At the DD-r2SCANH level, WMo2STe2Se3 [Cm] shows a calculated band-gap energy of 1.32 eV.

According to PET-OMAD-S (machine-learned potential), Mo₆PtAg [Pm3̄] has a bulk modulus B of 254 GPa.